Relaxed structures from a DFT study of Si substituting for Cu at the coincidence interface of Al-terminated θ-CuAl2(001) with Ti(0001)

They can include metastable forms and reference structures, such as a clean host or a free molecule. Learned potentials proposed many of the starting structures, and made any amorphous part.

A periodic cell (Al60Cu29SiTi60), relaxed in r2SCAN with the first 33 atoms held:
150
Lattice="6.0007 6.0007 0 -12.0015 6.0007 0 -1.7239 -0.3663 21.6312" pbc="T T T"
Cu -4.832 5.656 0.276
Al -7.832 8.625 0.277
Al -4.163 10.399 0.41
Al -1.536 2.36 0.466
Ti 0.922 6.165 18.392
Ti -7.492 8.605 18.368
Ti -3.84 4.972 18.502
Ti -0.301 1.353 18.566
Ti -6.139 2.636 18.611
Ti 3.599 5.186 18.623
Ti -8.747 3.722 18.656
Ti -0.957 4.064 18.813
Ti -9.323 6.45 18.86
Ti -4.796 7.582 18.874
Ti 1.766 3.114 19.14
Ti -6.548 5.341 19.232
Ti -2.065 6.854 19.246
Ti -3.009 1.9 19.301
Ti -5.499 10.45 19.293
Cu -2.578 4.207 20.701
Cu 0.561 7.338 20.675
Cu -8.02 9.751 20.707
Al -4.906 3.702 20.839
Cu -11.01 6.674 20.825
Al 1.985 5.353 20.946
Al -6.831 7.6 20.859
Al -1.377 0.163 21.082
Al -0.518 2.738 21.098
Al -9.131 5.097 21.092
Al -7.426 2.849 21.201
Al -4.099 6.186 21.247
Cu -3.94 8.69 21.194
Al -0.828 5.589 21.53
Cu -3.824 7.812 1.304
Cu -6.863 10.862 1.302
Cu -0.995 4.83 1.385
Cu -10.006 7.784 1.389
Cu 2.047 7.765 1.387
Cu -6.713 4.523 1.495
Al -7.886 6.689 2.381
Al -5.972 8.694 2.452
Al 0.059 2.775 2.625
Al -2.997 3.806 2.587
Al 3.039 3.844 2.556
Al 1.094 5.755 2.649
Al -1.942 6.813 2.571
Al 4.12 6.777 2.631
Al -2.815 9.743 2.597
Al -10.801 5.706 2.659
Al -4.888 5.8 2.722
Al 0.046 8.611 2.742
Cu -6.872 10.743 3.714
Cu -3.885 1.771 3.812
Cu -0.949 4.79 3.758
Cu -9.884 7.766 3.77
Cu -3.948 7.846 3.768
Cu -6.922 4.798 3.853
Al 0.067 0.809 4.933
Al 1.124 3.845 4.933
Al 3.05 5.684 4.93
Al -3.02 5.784 4.913
Al -7.872 8.747 4.93
Al -1.84 2.73 4.953
Al -4.859 3.837 5.002
Al -8.946 5.767 5.014
Al -5.99 6.872 5.009
Al 0.039 6.869 4.985
Al -1.894 8.754 5.019
Al -4.856 9.844 4.972
Cu -0.959 4.842 6.115
Cu -6.865 10.757 6.142
Cu -3.875 1.766 6.231
Cu -6.92 4.799 6.247
Cu -9.936 7.819 6.181
Cu -3.951 7.838 6.2
Al -1.712 0.782 7.159
Al -3.036 3.999 7.245
Al -1.905 6.927 7.217
Al -0.009 2.833 7.293
Al 3.158 3.772 7.325
Al 1.156 5.587 7.252
Al -5.917 2.767 7.357
Al -10.859 5.791 7.411
Al -4.965 5.864 7.392
Al -7.88 6.86 7.383
Al -5.95 8.776 7.425
Al -2.921 9.838 7.48
Cu -1.054 5.016 8.506
Si -3.667 1.681 8.551
Cu -10.007 7.89 8.634
Cu -6.863 4.707 8.714
Cu -3.907 7.861 8.707
Cu -6.889 10.831 8.661
Al -0.389 1.186 9.522
Al -1.479 8.213 9.574
Al 2.93 5.07 9.726
Al -3.434 5.682 9.678
Al -8.893 5.854 9.717
Al -4.771 10.014 9.697
Al -2.178 3.326 9.805
Al 0.535 3.69 9.836
Al 0.559 6.418 9.774
Al -7.855 8.671 9.788
Al -5.952 6.754 9.885
Al -5.036 3.364 9.97
Ti -3.251 1.305 11.268
Ti -1.425 5.542 11.405
Ti -10.298 7.813 11.407
Ti -7.102 4.312 11.522
Ti -3.231 8.134 11.549
Ti -6.774 11.549 11.55
Ti -7.813 6.949 11.939
Ti -5.915 8.841 11.877
Ti 1.338 5.008 11.977
Ti -0.878 2.465 12.064
Ti -3.49 3.936 12.079
Ti -0.015 7.663 12.082
Ti -9.817 4.893 12.155
Ti -4.849 6.104 12.385
Ti -8.428 9.57 12.4
Ti -2.083 6.988 13.917
Ti -3.168 2.196 14.032
Ti -5.619 3.43 14.036
Ti -0.983 4.494 14.008
Ti 3.773 5.712 13.983
Ti 1.456 3.321 14.098
Ti -9.441 6.869 14.076
Ti -5.759 10.567 14.081
Ti -8.352 3.628 14.194
Ti -6.869 5.771 14.177
Ti -4.508 8.121 14.164
Ti 1.128 6.069 14.423
Ti -0.073 1.183 14.476
Ti -7.185 8.35 14.558
Ti -3.568 4.879 14.684
Ti -0.299 7.56 16.039
Ti -8.69 9.933 16.12
Ti -9.851 5.045 16.211
Ti -1.473 2.747 16.334
Ti -5.096 6.346 16.356
Ti -3.031 0.597 16.489
Ti -6.676 4.163 16.573
Ti 0.716 4.218 16.621
Ti -1.74 5.424 16.632
Ti -10.231 7.715 16.625
Ti -4.162 3.002 16.678
Ti -12.516 5.411 16.674
Ti -7.728 6.591 16.659
Ti -2.914 7.893 16.687
Ti -5.406 8.997 16.656

A slab (Al60Cu29SiTi60, net moment 7.4 μB), relaxed in r2SCAN with the first 33 atoms held:
150
Lattice="6.0007 6.0007 0 -12.0015 6.0007 0 0 0 32.61" pbc="T T F"
Ti -7.492 8.605 13.248
Ti 0.922 6.165 13.272
Ti -0.301 1.353 13.446
Ti -3.84 4.972 13.382
Ti 3.599 5.186 13.503
Ti -0.138 8.637 13.491
Ti -2.746 9.723 13.536
Ti -0.957 4.064 13.693
Ti -9.323 6.45 13.74
Ti -4.796 7.582 13.754
Ti 1.766 3.114 14.02
Ti -6.548 5.341 14.112
Ti -2.065 6.854 14.126
Ti -3.009 1.9 14.181
Ti -5.499 10.45 14.173
Cu -2.578 4.207 15.581
Cu 0.561 7.338 15.555
Cu -8.02 9.751 15.587
Al -4.906 3.702 15.719
Cu -11.01 6.674 15.705
Al -6.831 7.6 15.739
Al 1.985 5.353 15.826
Al -0.518 2.738 15.978
Al -9.131 5.097 15.972
Al 4.624 6.164 15.962
Al -4.099 6.186 16.127
Cu -3.94 8.69 16.074
Al -1.425 8.85 16.081
Al -0.828 5.589 16.41
Cu -6.556 5.29 16.787
Al -9.556 8.259 16.788
Al -5.887 10.033 16.922
Al -3.26 1.994 16.977
Si -10.042 5.329 5.234
Ti -6.973 4.335 6.384
Ti -2.203 5.62 6.544
Ti 5.618 5.763 6.46
Ti 1.39 1.558 6.611
Ti 0.599 4.621 6.622
Ti 2.59 6.678 6.623
Ti -7.953 6.96 6.629
Ti -5.679 9.21 6.602
Ti -3.984 3.555 6.731
Ti -2.839 8.421 6.723
Ti -1.298 2.434 7.061
Ti 3.498 3.733 7.121
Ti -0.131 7.327 7.097
Ti -4.924 6.197 7.156
Ti -9.596 4.897 7.547
Ti -5.793 3.335 8.805
Ti 1.495 3.352 8.895
Ti -1.036 4.453 8.855
Ti 3.853 5.717 8.86
Ti -3.272 2.176 8.973
Ti -6.893 5.78 8.963
Ti -2.096 6.951 8.988
Ti -4.545 8.141 8.962
Ti 1.172 5.989 9.127
Ti -9.33 6.966 9.107
Ti -5.718 10.594 9.066
Ti -0.006 1.222 9.269
Ti -3.656 4.834 9.3
Ti -7.168 8.419 9.262
Ti -2.378 9.555 9.469
Ti -0.242 7.506 10.93
Ti 3.324 3.911 10.974
Ti -5.056 6.344 11.137
Ti -1.479 2.7 11.182
Ti -9.877 5.118 11.185
Ti 2.933 6.587 11.381
Ti -4.141 3.026 11.547
Ti -6.625 4.171 11.453
Ti 0.697 4.229 11.458
Ti -1.794 5.359 11.46
Ti -7.688 6.62 11.529
Ti -10.235 7.757 11.542
Ti -5.402 8.996 11.522
Ti -6.541 11.445 11.544
Ti -2.895 7.82 11.635
Cu 3.4 4.49 17.823
Cu -5.538 7.419 17.816
Cu 0.275 1.407 17.899
Cu -2.698 4.444 17.908
Cu 0.345 7.358 17.912
Cu -2.44 10.135 17.977
Al -9.6 6.305 18.854
Al -7.683 8.315 18.943
Al -1.643 2.406 19.145
Al -4.687 3.405 19.114
Al 1.301 3.465 19.075
Al -3.657 6.407 19.097
Al -4.54 9.348 19.091
Al -6.584 5.375 19.222
Al -0.637 5.363 19.175
Al 2.401 6.413 19.168
Al -1.676 8.223 19.217
Al -6.539 11.336 19.169
Cu 3.384 4.373 20.234
Cu 0.396 1.382 20.279
Cu -8.642 4.403 20.314
Cu -2.663 4.391 20.302
Cu -5.664 7.434 20.261
Cu 0.378 7.386 20.334
Al -3.592 2.346 21.509
Al -6.593 3.439 21.524
Al -0.594 3.448 21.511
Al 1.3 5.338 21.515
Al -10.672 5.358 21.478
Al -4.707 5.369 21.475
Al -1.683 6.436 21.525
Al 4.317 6.445 21.478
Al -7.713 6.474 21.484
Al -3.598 8.33 21.507
Al -9.613 8.373 21.467
Al -6.603 9.436 21.453
Cu 0.36 1.385 22.694
Cu -8.648 4.396 22.694
Cu -2.648 4.395 22.69
Cu 3.349 4.415 22.654
Cu -5.653 7.406 22.711
Cu 0.354 7.405 22.749
Al -7.724 8.33 23.749
Al -6.587 5.37 23.775
Al -3.583 6.49 23.768
Al -4.726 9.451 23.769
Al -6.618 11.33 23.836
Al -1.693 2.34 23.852
Al 1.32 3.432 23.864
Al -4.688 3.47 23.869
Al -0.603 5.354 23.897
Al -9.601 6.409 23.891
Al 2.4 6.441 23.871
Al -1.692 8.396 23.919
Cu -2.676 4.423 25.148
Cu 3.374 4.376 25.138
Cu 0.39 1.358 25.18
Cu -8.661 4.396 25.173
Cu 0.319 7.435 25.232
Al -3.535 2.309 26.093
Al -0.585 3.464 26.107
Al -6.457 3.696 26.063
Al 1.274 5.29 26.11
Al -4.712 5.669 26.062
Al -7.497 6.46 26.067
Al 4.281 6.46 26.094
Al -1.875 6.556 26.084
Al -9.445 8.252 26.069
Al -3.837 8.341 26.067
Al -6.605 9.168 26.058
Al -4.848 11.13 26.053

A slab (Al60Cu29SiTi60, net moment 6.5 μB), relaxed in r2SCAN with the first 33 atoms held:
150
Lattice="6.0007 6.0007 0 -12.0015 6.0007 0 0 0 32.61" pbc="T T F"
Ti -7.492 8.605 13.248
Ti 0.922 6.165 13.272
Ti -0.301 1.353 13.446
Ti -3.84 4.972 13.382
Ti 3.599 5.186 13.503
Ti -0.138 8.637 13.491
Ti -2.746 9.723 13.536
Ti -0.957 4.064 13.693
Ti -9.323 6.45 13.74
Ti -4.796 7.582 13.754
Ti 1.766 3.114 14.02
Ti -6.548 5.341 14.112
Ti -2.065 6.854 14.126
Ti -3.009 1.9 14.181
Ti -5.499 10.45 14.173
Cu -2.578 4.207 15.581
Cu 0.561 7.338 15.555
Cu -8.02 9.751 15.587
Al -4.906 3.702 15.719
Cu -11.01 6.674 15.705
Al -6.831 7.6 15.739
Al 1.985 5.353 15.826
Al -0.518 2.738 15.978
Al -9.131 5.097 15.972
Al 4.624 6.164 15.962
Al -4.099 6.186 16.127
Cu -3.94 8.69 16.074
Al -1.425 8.85 16.081
Al -0.828 5.589 16.41
Cu -6.556 5.29 16.787
Al -9.556 8.259 16.788
Al -5.887 10.033 16.922
Al -3.26 1.994 16.977
Ti -2.145 5.583 6.493
Ti -7.034 4.2 6.626
Ti 2.478 6.784 6.65
Ti 1.3 1.804 6.701
Ti 0.71 4.712 6.695
Ti 5.414 5.877 6.686
Ti -7.88 7.081 6.692
Ti -3.022 8.303 6.705
Ti -5.912 8.98 6.738
Ti -3.983 3.601 6.795
Ti -1.339 2.505 7.037
Ti -9.729 4.93 7.021
Ti 3.449 3.721 7.108
Ti -0.162 7.316 7.094
Ti -4.887 6.174 7.161
Ti -5.762 3.296 8.895
Ti -1.038 4.472 8.861
Ti 3.782 5.666 8.858
Ti -6.854 5.792 8.936
Ti -9.432 6.829 8.95
Ti -3.251 2.195 9.024
Ti 1.501 3.342 8.954
Ti -2.109 6.992 8.962
Ti -4.588 8.094 8.999
Ti -5.668 10.605 8.953
Ti 1.139 6.02 9.185
Ti -2.455 9.677 9.191
Ti -0.116 1.258 9.265
Ti -7.256 8.43 9.251
Ti -3.658 4.855 9.355
Ti 3.293 3.898 11.038
Ti -0.284 7.498 10.978
Ti -1.501 2.716 11.235
Ti -9.886 5.051 11.23
Ti -5.097 6.325 11.206
Ti -6.715 4.167 11.437
Ti 2.922 6.586 11.381
Ti 0.681 4.221 11.471
Ti -1.817 5.382 11.463
Ti -7.74 6.629 11.468
Ti -10.269 7.714 11.486
Ti -5.462 8.986 11.488
Ti -6.549 11.444 11.509
Ti -4.184 3.03 11.554
Ti -2.935 7.879 11.586
Cu 3.391 4.501 17.815
Cu -5.535 7.426 17.817
Cu 0.264 1.41 17.884
Cu -2.716 4.454 17.908
Cu 0.33 7.381 17.919
Cu -2.442 10.132 17.982
Al -9.593 6.324 18.861
Al -7.685 8.326 18.933
Al 1.278 3.493 19.05
Al -1.66 2.417 19.133
Al -4.7 3.407 19.134
Al -3.653 6.421 19.099
Al -4.557 9.371 19.102
Al -6.58 5.374 19.222
Al -0.646 5.395 19.181
Al 2.378 6.423 19.169
Al -6.547 11.337 19.154
Al -1.671 8.236 19.254
Cu 0.375 1.398 20.244
Cu 3.371 4.381 20.215
Cu -8.64 4.41 20.312
Cu -2.671 4.404 20.297
Cu -5.659 7.438 20.263
Cu 0.377 7.396 20.374
Al -10.678 5.381 21.43
Al 4.306 6.455 21.436
Al -9.614 8.375 21.403
Al -6.608 9.447 21.421
Al -3.61 2.358 21.523
Al -6.6 3.44 21.538
Al -0.593 3.472 21.455
Al -4.723 5.367 21.457
Al 1.302 5.355 21.505
Al -7.722 6.482 21.457
Al -1.673 6.459 21.539
Al -3.597 8.342 21.498
Cu 0.35 1.41 22.638
Cu 3.373 4.396 22.629
Cu -8.679 4.432 22.683
Cu -2.661 4.421 22.674
Cu -5.664 7.416 22.668
Cu 0.353 7.41 22.874
Al -1.697 2.362 23.807
Al 1.324 3.441 23.806
Al -6.628 5.389 23.84
Al 2.48 6.417 23.845
Al -9.615 6.484 23.833
Al -3.613 6.476 23.832
Al -7.707 8.357 23.821
Al -4.725 9.473 23.833
Al -6.592 11.356 23.802
Al -4.691 3.538 23.87
Al -0.619 5.293 23.873
Al -1.776 8.408 23.884
Cu 0.339 1.415 25.099
Cu -8.692 4.448 25.137
Cu -2.658 4.415 25.136
Cu 3.369 4.384 25.098
Cu -5.66 7.422 25.128
Si 0.351 7.418 25.328
Al -3.369 2.315 26.088
Al -0.595 3.46 26.091
Al -6.638 3.67 26.135
Al 1.33 5.161 26.105
Al -4.716 5.379 26.108
Al 4.349 6.39 26.108
Al -7.746 6.527 26.089
Al -1.911 6.492 26.119
Al -9.597 8.33 26.09
Al -3.642 8.409 26.119
Al -6.58 9.489 26.08
Al -4.766 11.352 26.076

A slab (Al60Cu29SiTi60, net moment 6.5 μB), relaxed in r2SCAN with the first 33 atoms held:
150
Lattice="6.0007 6.0007 0 -12.0015 6.0007 0 0 0 32.61" pbc="T T F"
Ti -7.492 8.605 13.248
Ti 0.922 6.165 13.272
Ti -0.301 1.353 13.446
Ti -3.84 4.972 13.382
Ti 3.599 5.186 13.503
Ti -0.138 8.637 13.491
Ti -2.746 9.723 13.536
Ti -0.957 4.064 13.693
Ti -9.323 6.45 13.74
Ti -4.796 7.582 13.754
Ti 1.766 3.114 14.02
Ti -6.548 5.341 14.112
Ti -2.065 6.854 14.126
Ti -3.009 1.9 14.181
Ti -5.499 10.45 14.173
Cu -2.578 4.207 15.581
Cu 0.561 7.338 15.555
Cu -8.02 9.751 15.587
Al -4.906 3.702 15.719
Cu -11.01 6.674 15.705
Al -6.831 7.6 15.739
Al 1.985 5.353 15.826
Al -0.518 2.738 15.978
Al -9.131 5.097 15.972
Al 4.624 6.164 15.962
Al -4.099 6.186 16.127
Cu -3.94 8.69 16.074
Al -1.425 8.85 16.081
Al -0.828 5.589 16.41
Cu -6.556 5.29 16.787
Al -9.556 8.259 16.788
Al -5.887 10.033 16.922
Al -3.26 1.994 16.977
Ti -2.149 5.582 6.499
Ti -7.034 4.197 6.624
Ti 2.477 6.781 6.649
Ti 1.299 1.802 6.703
Ti 0.708 4.71 6.695
Ti 5.411 5.877 6.683
Ti -7.881 7.082 6.692
Ti -3.023 8.299 6.705
Ti -5.911 8.977 6.737
Ti -3.987 3.598 6.79
Ti -1.341 2.507 7.04
Ti -9.728 4.929 7.022
Ti 3.45 3.722 7.11
Ti -0.162 7.314 7.095
Ti -4.89 6.175 7.161
Ti -5.763 3.296 8.896
Ti -1.035 4.472 8.865
Ti 3.783 5.668 8.859
Ti -6.856 5.791 8.935
Ti -3.253 2.196 9.022
Ti 1.503 3.342 8.955
Ti -9.431 6.828 8.951
Ti -2.108 6.993 8.966
Ti -4.588 8.093 8.999
Ti -5.669 10.605 8.95
Ti 1.141 6.02 9.185
Ti -2.455 9.676 9.191
Ti -0.114 1.258 9.264
Ti -3.656 4.854 9.349
Ti -7.255 8.429 9.251
Ti 3.294 3.899 11.037
Ti -0.282 7.498 10.978
Ti -1.5 2.716 11.233
Ti -9.887 5.051 11.231
Ti -5.096 6.323 11.203
Ti -6.716 4.166 11.437
Ti 2.923 6.587 11.381
Ti 0.682 4.221 11.471
Ti -1.818 5.381 11.462
Ti -7.739 6.628 11.468
Ti -10.268 7.714 11.487
Ti -5.463 8.985 11.487
Ti -6.548 11.445 11.509
Ti -4.183 3.031 11.553
Ti -2.935 7.879 11.587
Cu 3.406 4.489 17.821
Cu -5.541 7.425 17.818
Cu 0.274 1.409 17.909
Cu -2.699 4.447 17.904
Cu 0.332 7.382 17.896
Cu -2.448 10.146 17.983
Al -9.604 6.327 18.898
Al -7.684 8.326 18.949
Al -4.701 3.428 19.098
Al 1.293 3.458 19.086
Al -3.654 6.418 19.092
Al 2.391 6.399 19.136
Al -4.554 9.364 19.102
Al -1.655 2.398 19.155
Al -6.593 5.387 19.224
Al -0.631 5.364 19.156
Al -1.688 8.227 19.21
Al -6.541 11.345 19.179
Cu 3.381 4.373 20.231
Cu 0.38 1.388 20.311
Cu -8.649 4.408 20.317
Cu -2.664 4.4 20.285
Cu -5.667 7.442 20.268
Cu 0.382 7.39 20.299
Al -6.598 9.453 21.438
Al -3.594 2.356 21.464
Al -6.591 3.439 21.483
Al -0.605 3.449 21.497
Al 1.293 5.333 21.456
Al -10.673 5.372 21.487
Al -4.717 5.379 21.453
Al -1.69 6.449 21.472
Al -7.715 6.474 21.474
Al 4.321 6.451 21.482
Al -3.597 8.339 21.493
Al -9.621 8.365 21.465
Cu 3.352 4.412 22.641
Cu -8.624 4.38 22.69
Cu -2.685 4.439 22.662
Cu -5.658 7.42 22.678
Cu 0.357 7.396 22.697
Cu 0.35 1.399 22.8
Al -1.783 2.401 23.823
Al -4.722 3.469 23.835
Al 1.327 3.509 23.828
Al -6.589 5.368 23.849
Al -0.614 5.357 23.844
Al -9.527 6.416 23.85
Al 2.398 6.449 23.831
Al -3.61 6.489 23.842
Al -7.707 8.37 23.827
Al -4.686 9.453 23.848
Al -6.621 11.288 23.832
Al -1.684 8.341 23.872
Cu -8.625 4.382 25.149
Cu -2.681 4.444 25.106
Cu 3.346 4.415 25.127
Cu -5.668 7.428 25.144
Cu 0.368 7.396 25.159
Si 0.359 1.4 25.251
Al -3.608 2.415 26.107
Al -6.533 3.491 26.096
Al -0.677 3.579 26.128
Al 1.251 5.289 26.075
Al -4.736 5.367 26.093
Al -7.702 6.442 26.114
Al -1.722 6.491 26.104
Al 4.114 6.491 26.086
Al -3.568 8.298 26.096
Al -9.436 8.364 26.126
Al -6.594 9.495 26.094
Al -4.667 11.198 26.128

A slab (Al60Cu29SiTi60, net moment 6.5 μB), relaxed in r2SCAN with the first 33 atoms held:
150
Lattice="6.0007 6.0007 0 -12.0015 6.0007 0 0 0 32.61" pbc="T T F"
Ti -7.492 8.605 13.248
Ti 0.922 6.165 13.272
Ti -0.301 1.353 13.446
Ti -3.84 4.972 13.382
Ti 3.599 5.186 13.503
Ti -0.138 8.637 13.491
Ti -2.746 9.723 13.536
Ti -0.957 4.064 13.693
Ti -9.323 6.45 13.74
Ti -4.796 7.582 13.754
Ti 1.766 3.114 14.02
Ti -6.548 5.341 14.112
Ti -2.065 6.854 14.126
Ti -3.009 1.9 14.181
Ti -5.499 10.45 14.173
Cu -2.578 4.207 15.581
Cu 0.561 7.338 15.555
Cu -8.02 9.751 15.587
Al -4.906 3.702 15.719
Cu -11.01 6.674 15.705
Al -6.831 7.6 15.739
Al 1.985 5.353 15.826
Al -0.518 2.738 15.978
Al -9.131 5.097 15.972
Al 4.624 6.164 15.962
Al -4.099 6.186 16.127
Cu -3.94 8.69 16.074
Al -1.425 8.85 16.081
Al -0.828 5.589 16.41
Cu -6.556 5.29 16.787
Al -9.556 8.259 16.788
Al -5.887 10.033 16.922
Al -3.26 1.994 16.977
Ti -2.149 5.581 6.498
Ti -7.034 4.197 6.624
Ti 2.477 6.781 6.649
Ti 1.299 1.801 6.702
Ti 0.708 4.71 6.694
Ti 5.411 5.877 6.683
Ti -7.881 7.081 6.692
Ti -3.022 8.299 6.705
Ti -5.911 8.978 6.737
Ti -3.986 3.597 6.79
Ti -1.34 2.506 7.038
Ti -9.728 4.929 7.021
Ti 3.45 3.722 7.109
Ti -0.163 7.313 7.093
Ti -4.89 6.174 7.16
Ti -5.762 3.295 8.895
Ti -1.035 4.471 8.864
Ti 3.782 5.668 8.858
Ti -6.856 5.791 8.935
Ti -5.669 10.606 8.95
Ti -3.252 2.195 9.021
Ti 1.503 3.342 8.954
Ti -9.431 6.828 8.95
Ti -2.107 6.993 8.964
Ti -4.588 8.093 8.998
Ti 1.141 6.019 9.185
Ti -2.455 9.676 9.19
Ti -0.114 1.259 9.264
Ti -3.657 4.854 9.349
Ti -7.255 8.429 9.25
Ti 3.293 3.899 11.037
Ti -0.283 7.497 10.978
Ti -1.501 2.715 11.235
Ti -9.886 5.051 11.23
Ti -5.096 6.324 11.203
Ti -6.715 4.165 11.436
Ti 2.921 6.586 11.38
Ti 0.681 4.22 11.471
Ti -1.818 5.381 11.461
Ti -7.739 6.628 11.468
Ti -10.268 7.713 11.486
Ti -5.463 8.986 11.487
Ti -6.548 11.444 11.508
Ti -4.184 3.031 11.551
Ti -2.935 7.878 11.587
Cu 3.398 4.496 17.811
Cu -5.545 7.425 17.822
Cu 0.273 1.399 17.894
Cu -2.721 4.46 17.897
Cu 0.325 7.384 17.902
Cu -2.454 10.155 17.999
Al -9.592 6.33 18.9
Al -7.681 8.337 18.957
Al -1.648 2.405 19.131
Al -4.722 3.439 19.093
Al 1.302 3.471 19.065
Al -3.668 6.426 19.106
Al 2.395 6.416 19.145
Al -4.552 9.352 19.11
Al -6.627 5.411 19.236
Al -0.634 5.369 19.16
Al -1.692 8.242 19.225
Al -6.547 11.334 19.167
Cu 3.375 4.383 20.226
Cu 0.405 1.381 20.271
Cu -2.674 4.402 20.272
Cu -5.672 7.44 20.288
Cu 0.375 7.404 20.307
Cu -8.665 4.409 20.362
Al -3.571 2.343 21.461
Al -6.617 3.453 21.534
Al -0.583 3.468 21.458
Al -10.697 5.348 21.512
Al 1.312 5.347 21.481
Al -4.723 5.379 21.48
Al 4.342 6.432 21.476
Al -7.718 6.474 21.533
Al -1.703 6.469 21.484
Al -9.589 8.377 21.453
Al -6.615 9.44 21.462
Al -3.632 8.359 21.558
Cu -2.647 4.416 22.632
Cu 0.373 1.418 22.676
Cu 3.36 4.428 22.665
Cu 0.37 7.406 22.694
Cu -8.685 4.385 22.775
Cu -5.633 7.407 22.756
Al -1.677 2.381 23.788
Al -4.676 3.475 23.823
Al 1.324 3.478 23.826
Al -6.588 5.335 23.784
Al -0.61 5.383 23.816
Al -3.554 6.495 23.806
Al 2.437 6.492 23.828
Al -7.667 8.388 23.787
Al -6.544 11.333 23.837
Al -9.573 6.449 23.882
Al -1.657 8.378 23.937
Al -4.697 9.375 23.997
Cu 0.428 1.443 25.142
Cu -2.667 4.441 25.054
Cu 0.408 7.435 25.134
Cu 3.394 4.521 25.157
Cu -8.697 4.373 25.294
Al 1.25 5.3 26.042
Al -4.742 5.569 26.042
Al -7.424 6.566 26.005
Al 4.301 6.626 26.049
Al -6.611 9.44 26.046
Al -3.569 2.426 26.095
Al -0.658 3.464 26.078
Al -6.436 3.6 26.073
Al -9.387 8.453 26.064
Al -3.268 7.945 26.244
Al -1.4 6.18 26.29
Al -10.148 6.026 26.52
Si -4.493 9.768 27.25

A slab (Al60Cu30Ti60, net moment 6.4 μB), relaxed in r2SCAN with the first 33 atoms held:
150
Lattice="6.0007 6.0007 0 -12.0015 6.0007 0 0 0 32.61" pbc="T T F"
Ti -7.492 8.605 13.248
Ti 0.922 6.165 13.272
Ti -0.301 1.353 13.446
Ti -3.84 4.972 13.382
Ti 3.599 5.186 13.503
Ti -0.138 8.637 13.491
Ti -2.746 9.723 13.536
Ti -0.957 4.064 13.693
Ti -9.323 6.45 13.74
Ti -4.796 7.582 13.754
Ti 1.766 3.114 14.02
Ti -6.548 5.341 14.112
Ti -2.065 6.854 14.126
Ti -3.009 1.9 14.181
Ti -5.499 10.45 14.173
Cu -2.578 4.207 15.581
Cu 0.561 7.338 15.555
Cu -8.02 9.751 15.587
Al -4.906 3.702 15.719
Cu -11.01 6.674 15.705
Al -6.831 7.6 15.739
Al 1.985 5.353 15.826
Al -0.518 2.738 15.978
Al -9.131 5.097 15.972
Al 4.624 6.164 15.962
Al -4.099 6.186 16.127
Cu -3.94 8.69 16.074
Al -1.425 8.85 16.081
Al -0.828 5.589 16.41
Cu -6.556 5.29 16.787
Al -9.556 8.259 16.788
Al -5.887 10.033 16.922
Al -3.26 1.994 16.977
Ti -2.148 5.58 6.497
Ti -7.035 4.194 6.624
Ti 2.477 6.779 6.649
Ti 1.298 1.799 6.703
Ti 0.708 4.708 6.694
Ti 5.411 5.875 6.683
Ti -7.883 7.08 6.692
Ti -3.024 8.298 6.705
Ti -5.912 8.975 6.739
Ti -3.986 3.596 6.79
Ti -1.341 2.505 7.038
Ti -9.729 4.927 7.022
Ti 3.45 3.721 7.109
Ti -0.162 7.313 7.093
Ti -4.89 6.173 7.16
Ti -5.762 3.295 8.895
Ti -1.035 4.47 8.864
Ti 3.782 5.666 8.858
Ti -6.856 5.79 8.934
Ti -3.252 2.194 9.022
Ti 1.503 3.34 8.954
Ti -9.432 6.826 8.951
Ti -2.107 6.992 8.964
Ti -4.588 8.091 8.999
Ti -5.669 10.604 8.951
Ti 1.14 6.018 9.184
Ti -2.455 9.675 9.19
Ti -0.115 1.258 9.265
Ti -3.657 4.854 9.349
Ti -7.256 8.428 9.252
Ti 3.293 3.898 11.038
Ti -0.282 7.497 10.977
Ti -1.501 2.715 11.234
Ti -9.887 5.049 11.232
Ti -5.096 6.323 11.203
Ti -6.715 4.165 11.437
Ti 2.921 6.586 11.38
Ti 0.681 4.22 11.47
Ti -1.817 5.38 11.461
Ti -7.739 6.627 11.469
Ti -10.268 7.712 11.487
Ti -5.463 8.985 11.487
Ti -6.549 11.444 11.509
Ti -4.184 3.032 11.552
Ti -2.935 7.878 11.587
Cu 3.398 4.487 17.821
Cu -5.555 7.426 17.837
Cu 0.263 1.402 17.887
Cu -2.735 4.476 17.9
Cu 0.319 7.385 17.898
Cu -2.456 10.141 17.981
Al -9.608 6.319 18.857
Al -7.692 8.321 18.972
Al -1.655 2.425 19.116
Al -4.73 3.442 19.088
Al 1.298 3.475 19.058
Al -3.682 6.43 19.124
Al 2.386 6.41 19.138
Al -4.562 9.353 19.118
Al -6.622 5.437 19.23
Al -0.642 5.37 19.157
Al -1.696 8.234 19.219
Al -6.551 11.334 19.163
Cu 0.383 1.391 20.248
Cu 3.378 4.38 20.238
Cu -8.664 4.425 20.315
Cu -2.679 4.405 20.287
Cu 0.373 7.398 20.305
Cu -5.674 7.456 20.346
Al 4.293 6.457 21.447
Al -9.611 8.379 21.445
Al -3.6 2.361 21.467
Al -6.584 3.478 21.454
Al -0.602 3.476 21.471
Al -10.696 5.367 21.464
Al -4.715 5.408 21.5
Al 1.294 5.352 21.491
Al -7.711 6.494 21.53
Al -1.688 6.461 21.492
Al -6.627 9.437 21.516
Al -3.624 8.358 21.559
Cu 0.345 1.419 22.631
Cu -8.678 4.415 22.691
Cu -2.65 4.425 22.668
Cu 3.331 4.417 22.663
Cu 0.369 7.406 22.722
Cu -5.629 7.432 22.873
Al -1.733 2.334 23.767
Al -4.703 3.491 23.785
Al 1.278 3.454 23.808
Al -6.638 5.334 23.791
Al 5.349 5.422 23.784
Al -9.589 6.467 23.805
Al -3.482 6.46 23.808
Al 2.373 6.463 23.844
Al -1.605 8.443 23.751
Al -0.623 5.364 23.881
Al -7.715 8.389 23.897
Al -4.73 9.571 23.895
Cu 0.334 1.418 25.096
Cu -2.695 4.395 25.096
Cu 3.283 4.416 25.155
Cu 0.219 7.417 25.238
Cu -2.615 10.284 25.202
Al -5.45 7.305 25.488
Al -6.181 3.891 26.022
Al -3.672 2.375 26.09
Al -0.743 3.303 26.118
Al 1.247 5.275 26.061
Al 4.191 6.567 26.056
Al -2.649 7.807 26.065
Al -9.528 8.265 26.059
Al -6.654 9.826 26.113
Al -10.517 5.634 26.243
Al -7.757 6.318 26.193
Cu -4.439 9.272 26.507
Al -1.243 5.793 26.587
